TASK run on CaCoSb₂, (101) surface slab, thickness: approx. 8 Å, indexing: ordered cell, substitution: Bi for outermost Sb (remark: doubtful) finished: work function = 4.00 eV
PBEsol run on PtPdNi2 (space group R-3m), (11-20) surface, 4.0 Å film finished: work function = 4.91 eV
PBEsol run on Ti₄MoCo₃ (space group No. 123), (110) slab, thickness t = 10.7 Å finished: work function = 4.30 eV
BEEF-vdW run on Ti₂TaRh₃ (space group No. 123), (110) slab, thickness t = 4.1 Å finished: work function = 4.36 eV
HISS run on Sc₂Co₃Ga (space group No. 194), (101̄0) slab, thickness t = 12.9 Å finished: work function = 3.40 eV
BEEF-vdW run on ScRhPtIn, (100) surface slab, ~11 Å thick, outermost In replaced by Sn finished: work function = 4.12 eV
r2SCAN run on Ti₄Ru₅Ga (space group No. 123), (110) slab, thickness t = 6.5 Å finished: work function = 4.63 eV
HSE06 run on NbMo, (110) surface slab, with a thickness of about 9 Å finished: work function = 4.47 eV